First-principles data

When a surface Pd atom (bonded to 9 Pd, and to N of the adsorbate; 0.1 Å above the adsorbate-free surface's top heavy atom) beside reacted SiH(NMe2)3 (split into C6H18N3Si (on Pd) and H (on Pd)) on Pd(111) (clean surface) (coverage = 0.95/nm2) is calculated with r2SCAN ΔSCF on r2SCAN+rVV10 geometries (remark: its lab check passed, but had no case like this; other products may be lower), the E_B(Pd 3d5/2) (E_F = 0, calibrated to one experimental line) is 335.40 eV, the Pd 3d5/2 chemical shift referenced to the substrate's own Pd 3d5/2 line is 0.32 eV, the initial-state contribution to the substrate-referenced palladium 3d5/2 binding-energy shift is 0.28 eV and the final-state term of ΔE_B(Pd 3d5/2) relative to the substrate peak is 0.04 eV.